Computed values

r²SCAN predicts that Ag4TeO5 in I4/m has a first moment of the normalized silver partial phonon density of states of 91 cm-1, a first moment of the normalized tellurium partial phonon density of states of 237 cm-1 and a first moment of the normalized oxygen partial phonon density of states of 390 cm-1.
r²SCAN predicts that YPb2SbO6 in C2/c has a first moment of the normalized lead partial phonon density of states of 74 cm-1, a first moment of the normalized yttrium partial phonon density of states of 194 cm-1, a first moment of the normalized antimony partial phonon density of states of 238 cm-1 and a first moment of the normalized oxygen partial phonon density of states of 380 cm-1.